Q: What does DFT (r2SCAN) give for HfTa2Pt2S10 in C2/m (at 4.5 GPa)?
A: The density of states within about 0.4 eV of the Fermi level is 0.282 states/eV per atom.

Q: What does DFT (r2SCAN) give for ScNiO<sub>3</sub> in #62 (ferromagnetic (010) planes stacked antiferromagnetically)?
A: The largest spin moment on one atom is 0.876 μB and the energy relative to the ferromagnetic start is 29.22 meV per Ni atom.

Task: estimate the PET-MAD-S 1.6 (machine-learned potential) result for YNbGe in #139 (remark: without LO-TO splitting).
Answer: highest zone-center phonon frequency 214 cm⁻¹

Task: estimate the HSE06+D3(BJ) result for tantalum disulphide in #166 (-2% [11-20] uniaxial strain).
Answer: theoretical band gap 0.00 eV